With r2SCAN+rVV10, we obtain for amorphous Si60C40 at 2.417 g/cm³ (remark: a learned potential made the glass; this method failed its lab check; its conductivities tend to be low) a κ_AF at room temperature of 0.912 W/(m K) and a thermal diffusivity α at room temperature of 0.496 mm²/s.

With r2SCAN+rVV10, we obtain for melt-quenched amorphous Si0.83Al0.17O1.77N0.09 (remark: a learned potential made the glass; this method failed its lab check; its conductivities tend to be low) a κ_AF at room temperature of 0.963 W/(m K) and a thermal diffusivity α at room temperature of 0.537 mm²/s.

With r2SCAN+rVV10, we obtain for amorphous Sn71W16Zn13 oxide (remark: a learned potential made the glass; this method failed its lab check; its conductivities tend to be low) a κ_AF at room temperature of 0.713 W/(m K) and a thermal diffusivity α at room temperature of 0.296 mm²/s.

With r2SCAN+rVV10, we obtain for melt-quenched amorphous SiO2-doped TeO2 (10 mol% SiO2) (remark: a learned potential made the glass; this method failed its lab check; its conductivities tend to be low) a κ_AF at room temperature of 0.528 W/(m K) and a thermal diffusivity α at room temperature of 0.256 mm²/s.

With r2SCAN+rVV10, we obtain for melt-quenched amorphous Te49S38Sb13 (remark: a learned potential made the glass; this method failed its lab check; its conductivities tend to be low) a κ_AF at room temperature of 0.147 W/(m K) and a thermal diffusivity α at room temperature of 0.118 mm²/s.

Calculations on melt-quenched amorphous SiO2-doped HfO2 (9 mol% SiO2) with r2SCAN+rVV10 (remark: a learned potential made the glass; this method failed its lab check; its conductivities tend to be low) yield a κ_AF at room temperature of 0.794 W/(m K) and a thermal diffusivity α at room temperature of 0.320 mm²/s.

With r2SCAN+rVV10, we obtain for amorphous As42Ge13Se45 (remark: a learned potential made the glass; this method failed its lab check; its conductivities tend to be low) a κ_AF at room temperature of 0.153 W/(m K) and a thermal diffusivity α at room temperature of 0.111 mm²/s.

With r2SCAN+rVV10, we obtain for melt-quenched amorphous SiO2-MgO-Al2O3 (molar ratio 59.6:34:6.4) (remark: a learned potential made the glass; this method failed its lab check; its conductivities tend to be low) a κ_AF at room temperature of 1.03 W/(m K) and a thermal diffusivity α at room temperature of 0.491 mm²/s.

With r2SCAN+rVV10, we obtain for melt-quenched amorphous Zr0.56Hf0.37La0.07O1.09N0.59 (remark: a learned potential made the glass; this method failed its lab check; its conductivities tend to be low) a κ_AF at room temperature of 0.845 W/(m K) and a thermal diffusivity α at room temperature of 0.357 mm²/s.

Calculations on melt-quenched amorphous Se55Sb30Si15 with r2SCAN+rVV10 (remark: a learned potential made the glass; this method failed its lab check; its conductivities tend to be low) yield a κ_AF at room temperature of 0.139 W/(m K) and a thermal diffusivity α at room temperature of 0.111 mm²/s.

With r2SCAN+rVV10, we obtain for amorphous hafnium aluminum yttrium oxynitride (Hf0.56Al0.24Y0.2O1.362N0.279) (remark: a learned potential made the glass; this method failed its lab check; its conductivities tend to be low) a κ_AF at room temperature of 0.797 W/(m K) and a thermal diffusivity α at room temperature of 0.328 mm²/s.

Calculations on melt-quenched amorphous TiO2-Ta2O5-Al2O3 (molar ratio 69.3:19.6:11.1) with r2SCAN+rVV10 (remark: a learned potential made the glass; this method failed its lab check; its conductivities tend to be low) yield a κ_AF at room temperature of 0.899 W/(m K) and a thermal diffusivity α at room temperature of 0.368 mm²/s.

Calculations on amorphous As22Si16Se62 with r2SCAN+rVV10 (remark: a learned potential made the glass; this method failed its lab check; its conductivities tend to be low) yield a κ_AF at room temperature of 0.140 W/(m K) and a thermal diffusivity α at room temperature of 0.112 mm²/s.

With r2SCAN+rVV10, we obtain for amorphous Si49Al34Mg17 oxide (remark: a learned potential made the glass; this method failed its lab check; its conductivities tend to be low) a κ_AF at room temperature of 1.07 W/(m K) and a thermal diffusivity α at room temperature of 0.519 mm²/s.

With r2SCAN+rVV10, we obtain for amorphous As42Te39Se19 (remark: a learned potential made the glass; this method failed its lab check; its conductivities tend to be low) a κ_AF at room temperature of 0.134 W/(m K) and a thermal diffusivity α at room temperature of 0.105 mm²/s.

With r2SCAN+rVV10, we obtain for melt-quenched amorphous ZrO2-SiO2-HfO2-TiO2 (35 mol% SiO2, 23 mol% HfO2 and 6 mol% TiO2, balance ZrO2) (remark: a learned potential made the glass; this method failed its lab check; its conductivities tend to be low) a κ_AF at room temperature of 0.758 W/(m K) and a thermal diffusivity α at room temperature of 0.342 mm²/s.

With r2SCAN+rVV10, we obtain for melt-quenched amorphous Zn0.4In0.34Sn0.26O1.43 (remark: a learned potential made the glass; this method failed its lab check; its conductivities tend to be low) a κ_AF at room temperature of 0.786 W/(m K) and a thermal diffusivity α at room temperature of 0.304 mm²/s.

With r2SCAN+rVV10, we obtain for melt-quenched amorphous ZrO2-Bi2O3-TiO2 (molar ratio 61.3:22.7:16) (remark: a learned potential made the glass; this method failed its lab check; its conductivities tend to be low) a κ_AF at room temperature of 0.736 W/(m K) and a thermal diffusivity α at room temperature of 0.323 mm²/s.

With r2SCAN+rVV10, we obtain for amorphous Si37Ge27Te36 (remark: a learned potential made the glass; this method failed its lab check; its conductivities tend to be low) a κ_AF at room temperature of 0.172 W/(m K) and a thermal diffusivity α at room temperature of 0.128 mm²/s.

With r2SCAN+rVV10, we obtain for melt-quenched amorphous ZrO2-Al2O3-Nb2O5 (molar ratio 72.6:20.4:7) (remark: a learned potential made the glass; this method failed its lab check; its conductivities tend to be low) a κ_AF at room temperature of 1.04 W/(m K) and a thermal diffusivity α at room temperature of 0.415 mm²/s.

With r2SCAN+rVV10, we obtain for melt-quenched amorphous ZrO2-Al2O3-SiO2-HfO2 (molar ratio 70.8:12.4:9:7.9) (remark: a learned potential made the glass; this method failed its lab check; its conductivities tend to be low) a κ_AF at room temperature of 0.996 W/(m K) and a thermal diffusivity α at room temperature of 0.404 mm²/s.

Calculations on melt-quenched amorphous Al2O3-Sc2O3-HfO2 (molar ratio 55.1:31.8:13.1) with r2SCAN+rVV10 (remark: a learned potential made the glass; this method failed its lab check; its conductivities tend to be low) yield a κ_AF at room temperature of 1.27 W/(m K) and a thermal diffusivity α at room temperature of 0.499 mm²/s.

Calculations on melt-quenched amorphous Si0.51Ca0.49O0.99N0.35 with r2SCAN+rVV10 (remark: a learned potential made the glass; this method failed its lab check; its conductivities tend to be low) yield a κ_AF at room temperature of 0.859 W/(m K) and a thermal diffusivity α at room temperature of 0.413 mm²/s.

With r2SCAN+rVV10, we obtain for amorphous Hf oxynitride with 35% N (remark: a learned potential made the glass; this method failed its lab check; its conductivities tend to be low) a κ_AF at room temperature of 0.827 W/(m K) and a thermal diffusivity α at room temperature of 0.331 mm²/s.

Calculations on melt-quenched amorphous SiO2-Al2O3-P2O5 (molar ratio 71.8:19.2:9) with r2SCAN+rVV10 (remark: a learned potential made the glass; this method failed its lab check; its conductivities tend to be low) yield a κ_AF at room temperature of 0.899 W/(m K) and a thermal diffusivity α at room temperature of 0.514 mm²/s.

Calculations on amorphous Ge28Sb17Se55 with r2SCAN+rVV10 (remark: a learned potential made the glass; this method failed its lab check; its conductivities tend to be low) yield a κ_AF at room temperature of 0.168 W/(m K) and a thermal diffusivity α at room temperature of 0.122 mm²/s.

With r2SCAN+rVV10, we obtain for amorphous Al56Si26Hf18 oxynitride with 50% N (remark: a learned potential made the glass; this method failed its lab check; its conductivities tend to be low) a κ_AF at room temperature of 0.991 W/(m K) and a thermal diffusivity α at room temperature of 0.432 mm²/s.

With r2SCAN+rVV10, we obtain for amorphous In72Ga12Sn9Zn7 oxide (remark: a learned potential made the glass; this method failed its lab check; its conductivities tend to be low) a κ_AF at room temperature of 0.770 W/(m K) and a thermal diffusivity α at room temperature of 0.311 mm²/s.

With r2SCAN+rVV10, we obtain for melt-quenched amorphous Ge36Te30As27P7 (remark: a learned potential made the glass; this method failed its lab check; its conductivities tend to be low) a κ_AF at room temperature of 0.163 W/(m K) and a thermal diffusivity α at room temperature of 0.116 mm²/s.

Calculations on melt-quenched amorphous B30C35N24Si11 (2.765 g/cm3) with r2SCAN+rVV10 (remark: a learned potential made the glass; this method failed its lab check; its conductivities tend to be low) yield a κ_AF at room temperature of 1.60 W/(m K) and a thermal diffusivity α at room temperature of 0.726 mm²/s.

Calculations on melt-quenched amorphous TiO2-PbO (molar ratio 73:27) with r2SCAN+rVV10 (remark: a learned potential made the glass; this method failed its lab check; its conductivities tend to be low) yield a κ_AF at room temperature of 0.847 W/(m K) and a thermal diffusivity α at room temperature of 0.353 mm²/s.

Calculations on amorphous Si63Zn25Al12 oxide with r2SCAN+rVV10 (remark: a learned potential made the glass; this method failed its lab check; its conductivities tend to be low) yield a κ_AF at room temperature of 0.794 W/(m K) and a thermal diffusivity α at room temperature of 0.418 mm²/s.